r²SCAN+rVV10 run on BaBeSi₂Te₆ [P1] finished: E_form = -0.56 eV atom⁻¹
r2SCAN run on sodium ruthenium oxide NaRuO₂ [C2/m] finished: E_form = -1.31 eV atom⁻¹
r2SCAN run on CuCr₂O₄(SO₄)₂ [P1̄] finished: E_form = -1.50 eV atom⁻¹
r2SCAN run on CaPt3BeGe [P-6m2] finished: E_form = -0.84 eV atom⁻¹